Simulation summary

Within r²SCAN, an O atom (bonded to 2 In and 2 Zn; 2.97 Å from the defect) at an O vacancy holding one H (charge +1; as H on metal; the missing O was bonded to 3 In and 1 Zn; nearest metals In at 2.0 Å, In at 2.2 Å, Zn at 2.3 Å, In at 2.4 Å and Zn at 3.2 Å) in amorphous oxide with a metal composition of In:Ga:Zn = 4:1:1 (remark: not checked against measurements; a learned potential made the glass; without the cell's charged background, about 0.2 eV higher per unit of positive charge; with the core hole its sign may differ) is found to have an O 1s XPS binding energy shift (initial-state approximation) referenced to the mean of all O sites in the defect-free film of -0.16 eV and a change in the atom's initial-state O 1s binding energy on introducing the defect of 0.02 eV.
Within r²SCAN, an O atom (bonded to 2 In and 2 Zn; 3.63 Å from the defect) at interstitial H (charge -1; as H on metal; nearest metals In at 1.8 Å, In at 2.1 Å, Zn at 2.3 Å, In at 3.2 Å and In at 3.3 Å) in amorphous oxide with a metal composition of In:Ga:Zn = 5:1:3 (remark: not checked against measurements; a learned potential made the glass; usually not the lowest form at this charge; includes a lasting rearrangement of the glass; without the cell's charged background, about 0.2 eV higher per unit of positive charge; with the core hole its sign may differ) is found to have an O 1s XPS binding energy shift (initial-state approximation) referenced to the mean of all O sites in the defect-free film of 0.20 eV and a change in the atom's initial-state O 1s binding energy on introducing the defect of 0.01 eV.
Within r²SCAN, an O atom (bonded to 1 Ga and 3 Zn; 3.60 Å from the defect) at an O vacancy holding one H (charge +1; as H on metal; the missing O was bonded to 4 Zn; nearest metals Zn at 1.8 Å, Zn at 2.0 Å, Zn at 2.5 Å, Zn at 3.0 Å and Ga at 3.0 Å) in amorphous gallium zinc oxide with an atomic Ga:Zn ratio of 1:2 (remark: not checked against measurements; a learned potential made the glass; without the cell's charged background, about 0.2 eV higher per unit of positive charge; with the core hole its sign may differ) is found to have an O 1s XPS binding energy shift (initial-state approximation) referenced to the mean of all O sites in the defect-free film of 0.52 eV and a change in the atom's initial-state O 1s binding energy on introducing the defect of 0.04 eV.
An O atom (bonded to 1 In and 2 Ga; 3.74 Å from the defect) at interstitial H (charge +1; as a hydroxyl; nearest metals Ga at 2.3 Å, Zn at 2.6 Å, In at 2.8 Å, In at 2.9 Å and In at 3.0 Å) in InGaZnO4 in the amorphous state was studied in r²SCAN (remark: not checked against measurements; a learned potential made the glass; includes a lasting rearrangement of the glass; without the cell's charged background, about 0.2 eV higher per unit of positive charge; with the core hole its sign may differ), where its O 1s XPS binding energy shift (initial-state approximation) referenced to the mean of all O sites in the defect-free film equals 0.13 eV and its change in the atom's initial-state O 1s binding energy on introducing the defect equals -0.17 eV.